As measured, BaO (NaCl type, Fm-3m) at ambient pressure has a smallest direct gap of 3.98 eV (single crystal, 2 K, direct gap at X point). When rock-salt BaO (4 GPa) is calculated with HSEsol, the calculated smallest direct gap is 3.054 eV.
We ran HSE06 hybrid DFT on LiVCoAl (space group F-43m, no. 216) (+2.4% biaxial (001) strain at constant perpendicular cell length) (remark: without LO-TO splitting) and found that its top optical phonon is 521 cm-1.